a-InGaO (In:Ga = 1:5), Ga atom (bonded to 4 O at 1.80 to 1.85 Å), pristine structure from quench run 4
functional: r2SCAN with semicore states
remark: such values missed their lab check; a learned potential made the glass
⁷¹Ga C_Q: 5.2 MHz

a-GaZnO (Ga:Zn = 2:1), Ga atom (with a share of the trapped electrons; neighbours O at 1.89, 1.91 and 1.95 Å; nearest metal Ga at 2.47 Å; 4.14 Å from the defect) at interstitial H (charge -1; as a hydroxyl; nearest metals Ga at 2.5 Å, Ga at 2.7 Å, Ga at 3.1 Å, Ga at 3.3 Å and Ga at 3.3 Å)
functional: LAK on r2SCAN geometries
remark: such values missed their lab check; a learned potential made the glass; metals trap two of the electrons; includes a lasting rearrangement of the glass
⁷¹Ga C_Q: -28.0 MHz
EFG tensor asymmetry: 0.19

a-GaZnO (Ga:Zn = 5:1), Ga atom (bonded to 5 O; 3.83 Å from the defect) at interstitial H (charge -1; as a hydroxyl; nearest metals Zn at 2.5 Å, Ga at 2.5 Å, Zn at 2.6 Å, Ga at 2.8 Å and Ga at 3.0 Å)
functional: LAK on r2SCAN geometries
remark: such values missed their lab check; a learned potential made the glass; metals trap two of the electrons
⁷¹Ga C_Q: 27.1 MHz

a-GaZnO (Ga:Zn = 1:2), Ga atom (bonded to 4 O; 2.85 Å from the defect) at interstitial H (charge +1; as a hydroxyl; nearest metals Ga at 2.4 Å, Zn at 2.5 Å, Zn at 2.6 Å, Zn at 2.8 Å and Ga at 2.9 Å)
functional: LAK on r2SCAN geometries
remark: such values missed their lab check; a learned potential made the glass; includes a lasting rearrangement of the glass
⁷¹Ga C_Q: 9.8 MHz